DFT results

With r2SCAN+rVV10, we obtain for TiSiC2 (space group R3m) a harmonic average of the effective mass of holes over crystal directions of 1.388 m_0.
Calculations on ordered Mg0.5Zn0.5O (space group P3m1) (uniaxially strained by +1.6% along [0001], zero transverse strain) with DFT-PBE yield a harmonic average of the effective mass of holes over crystal directions of 0.967 m_0, a strain energy per atom of 1.507 meV per atom and a longitudinal stress in uniaxial tension (+) or compression (−) of 2.760 GPa.
Calculations on Nb3N5 (space group Cmcm) with revPBE yield a harmonic average of the effective mass of holes over crystal directions of 0.557 m_0.
With DFT-PBEsol, we obtain for ordered Ge2.5Si0.5N4 (space group R-3m) (uniaxially strained by -3.6% along [1-100], zero transverse strain) (remark: doubtful) a harmonic average of the effective mass of holes over crystal directions of 0.998 m_0.
With DFT-PBE, we obtain for NaBiSn2O6 (space group P4mm) (under 1.5 GPa) (remark: doubtful) a harmonic average of the effective mass of holes over crystal directions of 1.956 m_0.
With DFT-PBE, we obtain for MgZnSiO4 (space group C2/m) (uniaxial [010] strain of -3%) (remark: doubtful) a harmonic average of the effective mass of holes over crystal directions of 2.941 m_0.
With DFT-PBEsol, we obtain for ordered YGa0.5Al0.5O3 (space group P-6m2) a harmonic average of the effective mass of holes over crystal directions of 1.150 m_0, a Hill-averaged shear modulus GH of 79.96 GPa, an aggregate Young's modulus Y (VRH) of 208.8 GPa, a second-order elastic constant C11 of 257.3 GPa and a second-order elastic constant C12 of 122.3 GPa.
With DFT-PBE, we obtain for Sr3Hf2SnO9 (space group P4/mmm) (at 2.5 GPa) a harmonic average of the effective mass of holes over crystal directions of 1.329 m_0.
In the lab, unstrained SiC (3C, F-43m) shows a hole mass of 0.45 m_e. With vdW-DF-cx, we obtain for β-silicon carbide (uniaxial [001] strain of -1.5%) a harmonic average of the effective mass of holes over crystal directions of 0.500 m_0, a strain energy per atom of 2.345 meV per atom and a longitudinal stress in uniaxial tension (+) or compression (−) of -4.641 GPa.
Calculations on VFeSb (space group F-43m) with DFT-r2SCAN (remark: doubtful: a missing or small moment may come from starting with too little spin, or none) yield a harmonic average of the effective mass of holes over crystal directions of 1.042 m_0, a Hill-averaged shear modulus GH of 69.01 GPa, an aggregate Young's modulus Y (VRH) of 183.1 GPa, a second-order elastic constant C11 of 314.4 GPa and a second-order elastic constant C12 of 106.4 GPa.
With rSCAN, we obtain for LuAP (LuAlO3) (space group R3c) (+1.6% (0001) biaxial strain, out-of-plane dimension fixed) a harmonic average of the effective mass of holes over crystal directions of 0.918 m_0.
With PBE+D3(BJ), we obtain for 1T-hafnium disulfide (+3% (0001) biaxial strain, out-of-plane dimension fixed) a harmonic average of the effective mass of holes over crystal directions of 0.750 m_0, a strain energy per atom of 18.07 meV per atom and an average of the two in-plane principal stresses (tension taken as positive) of 4.612 GPa.
With PBE+D3(BJ), we obtain for antimony selenide (Sb2Se3) (space group Pnma) (uniaxial [010] strain of +1.5%) a harmonic average of the effective mass of holes over crystal directions of 0.397 m_0, a strain energy per atom of 1.156 meV per atom and a longitudinal stress in uniaxial tension (+) or compression (−) of 0.949 GPa.
Calculations on ordered HfGe0.5Si0.5O4 (space group Cmm2) with DFT-PBEsol yield a harmonic average of the effective mass of holes over crystal directions of 2.113 m_0, a Hill-averaged shear modulus GH of 123.9 GPa, an aggregate Young's modulus Y (VRH) of 315.0 GPa, a Poisson's ratio (Hill) of 0.271 and a vL (polycrystal) of 7.145 km/s.
With DFT (LDA), we obtain for ordered Sn0.2Ge0.8Se0.2Te0.8 (space group Cm) ((100) biaxial strain, ε = -1%) a harmonic average of the effective mass of holes over crystal directions of 0.215 m_0.
With DFT-r2SCAN, we obtain for HfTi2VO8 (space group Pm) (remark: doubtful) a harmonic average of the effective mass of holes over crystal directions of 3.213 m_0.
With AM05, we obtain for Sr2ZrPbO6 (space group P4/mmm) (remark: doubtful) a harmonic average of the effective mass of holes over crystal directions of 1.436 m_0.
Calculations on C-type yttrium oxide with DFT-PBEsol (remark: doubtful) yield a harmonic average of the effective mass of holes over crystal directions of 4.469 m_0.
Calculations on TlGeI3 (space group Cmcm) with DFT (LDA) yield a harmonic average of the effective mass of holes over crystal directions of 0.366 m_0.
Calculations on PbZrO3 (space group Amm2) (+1.6% biaxial strain in the (010) plane, other dimensions held) with DFT-PBEsol yield a harmonic average of the effective mass of holes over crystal directions of 0.623 m_0, a strain energy per atom of 5.905 meV per atom and an average of the two in-plane principal stresses (tension taken as positive) of 4.349 GPa.
Calculations on TaNb2VO10 (space group Pm) with DFT-PBE (remark: doubtful) yield a harmonic average of the effective mass of holes over crystal directions of 2.135 m_0.
Calculations on Ga4Al2P3As3 (space group Cm) with mBJ yield a harmonic average of the effective mass of holes over crystal directions of 0.298 m_0.
With DFT-PBEsol, we obtain for tetragonal Ruddlesden-Popper Sr3Hf2O7 (under 3 GPa) a harmonic average of the effective mass of holes over crystal directions of 1.336 m_0.
With revPBE, we obtain for ordered Hf0.75Ti0.25O2 (space group P-43m) (remark: doubtful) a harmonic average of the effective mass of holes over crystal directions of 2.442 m_0.